Simulation summary

1. hydroxylated wurtzite ZnO(0001) surface with 5.6 OH per nm² in bridge sites, surface Zn atom (bonded to 5 O, and to Cl of the adsorbate; 0.9 Å below the adsorbate-free surface's top heavy atom) beside intact adsorbed AlCl3, adsorbate coverage of 0.92 per nm²: PBEsol ΔSCF on r2SCAN+rVV10 geometries (remark: its lab check passed, but had no case like this; the slab has an unscreened polarization field; partly dissociated, with a bond stretched by over 18%; the slab's own field lowers the top's lines by roughly 0.2 eV against the substrate's; its calibration, in a metal, may not carry over; at best metastable, as a reacted form is lower; a bond of the surface opens) core-level Zn 2p3/2 binding energy (from the vacuum level of the adsorbate-free surface, calibrated to one measured line) 1024.06 eV
2. bixbyite indium sesquioxide, selenium substitutional on oxygen, total magnetization (μB): 1 for q = +3, 0 for q = +2, metastable minimum for q = +2: DD-r2SCAN + one-dimensional multiphonon theory with HSE06 coupling (remark: it has rearranged away from the named sites; one charge is never the lowest (negative U); from an extrapolated curve; other routes probably dominate; such values missed their lab check badly, and real capture can be far faster) direct multiphonon capture cross-section at 300 K (electron capture at charge +3) 1.5e-15 cm²
3. aqueous cleavage of the Si-O bond of Si(CH2CH2CF3)(CH3)2-OSiH3 (a cluster model of a silylated oxide or low-k film) by HF with H3O⁺, explicit solvation by 3 extra waters, 1 molar etchant in preassociated form, direct channel, not via an adduct: ωB97M-V/SMD//B3LYP-D4 (remark: this method missed its lab check) gas-phase electronic part of the Gibbs energy barrier at 25 °C -19.2 kJ/mol, continuum solvation part of the Gibbs energy barrier at 25 °C 38.3 kJ/mol, zero-point part of the Gibbs energy barrier at 25 °C 6.4 kJ/mol, thermal enthalpy part of the Gibbs energy barrier at 25 °C 1.2 kJ/mol, entropic (-TΔS) part of the Gibbs energy barrier at 25 °C 55.0 kJ/mol
4. cubic gold in Fm-3m, #225, unsupported 0.71-nm-thick nanosheet with (111) faces, made, thickness: 3 atomic layers, adsorbate: N (ordered, top side only), coverage: 6.8 atoms/nm²: PBEsol + non-self-consistent spin-orbit coupling on rescaled r2SCAN geometries density of states at the Fermi level (per atom of the conductor) 0.405 states/(eV atom)
5. amorphous Ga-Zn mixed oxide with a molar Ga-to-Zn ratio of 1:1, Zn atom (bonded to 4 O; 3.65 Å from the defect) at interstitial H (charge -1; as a hydroxyl; nearest metals Zn at 2.5 Å, Ga at 2.6 Å, Ga at 2.6 Å, Zn at 2.7 Å and Zn at 2.9 Å): HSE06 on r2SCAN geometries (remark: such values missed their lab check; a learned potential made the glass; metals trap two of the electrons; the sign means little, as η is near 1) quadrupole coupling C_Q of ⁶⁷Zn -28.6 MHz
6. β-Si3N4 in P63/m, C on N's site next to a vacancy of N, on the N site with 3 Si neighbours at a mean 1.73 Å and the N site with 3 Si neighbours at a mean 1.74 Å, net spin 1 μB at charge -1 and 0 μB at charge -2, in a metastable form at charge -2: DD-r2SCAN (remark: the pair isn't bound at some charges) transition level above valence band (-1/-2) 4.57 eV, transition level below conduction band (-1/-2) 2.38 eV
7. bare Mo(110), band of the umbrella of CH3 bonded to C (mixed with the antisymmetric deformation of CH3 bonded to C; the higher in wavenumber of 2 such; one mode per cell) at the reacting site before the step Et* + H* → C2H6 (earlier: C2H6 dissociates at a bond to H), 1.1 nm² cell: rev-vdW-DF2 (remark: not checked against measurements) infrared intensity (per cell, field normal to the surface) 3.1 km/mol
8. monoclinic zirconium oxide, scandium substitutional on zirconium neighboring an oxygen-site vacancy, most stable configuration of each charge state: r²SCAN (remark: not checked against measurements) lowest principal value of the elastic dipole (positive if it expands the crystal) (charge -1, Fermi level at the valence band top) -4.2 eV, middle principal value of the elastic dipole (positive if it expands the crystal) (charge -1, Fermi level at the valence band top) -1.8 eV, highest principal value of the elastic dipole (positive if it expands the crystal) (charge -1, Fermi level at the valence band top) 2.7 eV
9. amorphous multicomponent oxide with In, Ga and Zn cations in a mole ratio of 4:1:1, O atom (bonded to 1 In, 1 Ga and 1 Zn at 1.83 to 2.12 Å), sample 7, generated by quenching, no defect introduced: HSE06 on r2SCAN geometries (remark: such values missed their lab check; a learned potential made the glass) quadrupole coupling C_Q of ¹⁷O 3.15 MHz
10. hexagonal pentatitanium trisilicide in P63/mcm, #193, bound C–vacancy pair, with the vacancy on the Ti site,, the lowest of the inequivalent Ti sites, C next to 5 Ti, including the vacancy's formation, C taken from diamond, removed Ti referred to the pure element: PBEsol on rescaled r2SCAN geometries (remark: not checked against measurements; a site further from the vacancy may bind it more) solution energy (without zero-point energy) 2.52 eV
11. MoO2Br2 + HCOOH → MoO(HCOO)(OH)Br2 (addition, gas phase): PW6B95-D3(BJ)//ωB97X-D3(BJ) (remark: not checked against measurements) activation enthalpy at 298 K (from separated reactants, singlet path) 12.6 kJ/mol
12. rhombohedral IGZO in R3m, #160, potassium substitutional on indium, ordered approximant, net defect charge -2 e, 1×10²⁶ defects/m³, e-ph scattering omitted: r2SCAN + T-matrix and Boltzmann transport (remark: this method missed its lab check on dopants that give free carriers; the real, disordered material conducts heat much less well) mean phonon-defect scattering rate from the mass change alone (0.5 THz) 0.0068 ns⁻¹, mean phonon-defect scattering rate from the mass change alone (1 THz) 0.10 ns⁻¹, mean phonon-defect scattering rate from the mass change alone (1.5 THz) 0.51 ns⁻¹, mean phonon-defect scattering rate from the mass change alone (2 THz) 1.1 ns⁻¹, mean phonon-defect scattering rate from the mass change alone (3 THz) 12 ns⁻¹, mean phonon-defect scattering rate from the mass change alone (4 THz) 19 ns⁻¹